The band of the bend of OH bonded to Hf and Si (one mode per cell) at the reacting site after the step O-H* + HfI4 → O-HfI3* + HI on α-cristobalite SiO2(101) surface with 4.9 single silanol groups per nm² (cell area 1.6 nm²) was studied in PBEsol (remark: such values missed their lab check in r2SCAN+rVV10; the product may have lower forms), where its ω_harm equals 1176 cm⁻¹.